Simulation summary

Within AFQMC on cohesion (against r2SCAN), AgBSe2 in I-42d is found to have a cohesive energy correction ΔE_coh from AFQMC of 0.03 eV per atom. Sc2ZrO5 in Cmc21 was studied in r²SCAN, where its cell volume per atom equals 13.5 Å^3/atom.